Task: estimate the r2SCAN+rVV10 result for the reaction [C2H3O2]* + Hf(NMe2)4 → NMe2* + [C2H3O2]Hf(NMe2)3 (Hf(NMe2)4 = tetrakis(dimethylamido)hafnium) at a full inhibitor layer of acetic acid (bound by AcOH + OH* → C2H3O2* + H2O; 0.7 per nm²) on model SiOCH: methylated a-SiO2, 2.8 Si-CH3 nm⁻², 1.4 OH nm⁻² (surface cell area 1.45 nm²) (remark: an unconfirmed saddle; one patch of a glass that a learned potential made; the slab may have a lower form).
Answer: Bader net atomic charge of the reacting Si at the saddle point 3.31 e, Bader net atomic charge of the reacting O at the saddle point -1.41 e, Bader net atomic charge of the reacting Hf at the saddle point 2.43 e and Bader net atomic charge of the reacting N at the saddle point -1.26 e

Q: What does r2SCAN+rVV10 give for the reaction NH2* + Si(OH)(OtBu)3 → C12H27O4Si* + NH3 (Si(OH)(OtBu)3 = tris(tert-butoxy)(hydroxy)silane) on non-crystalline Si3N4 with 4.3 surface NH2 and 4.3 surface NH per square nanometer (surface cell area 1.16 nm²) (remark: crowded by its periodic images; one patch of a glass that a learned potential made; the slab has a lower form)?
A: The Bader net atomic charge of the reacting Si at the saddle point is 3.21 e, the Bader net atomic charge of the reacting N at the saddle point is -1.40 e, the Bader net atomic charge of the reacting O at the saddle point is -1.62 e and the Bader net atomic charge of the reacting H at the saddle point is 0.48 e.